First-principles data

crystal	symmetry	system	theory	DFT-RPBE adsorption energy E_ad of molecularly adsorbed H2O [eV]
Ni2ZnAl	Fm-3m	(110) surface	RPBE	-0.22
ZnBeTe2	I-42d	(102) surface	RPBE	-0.73
Pt8Al	I4/mmm	(301) surface	RPBE	-0.38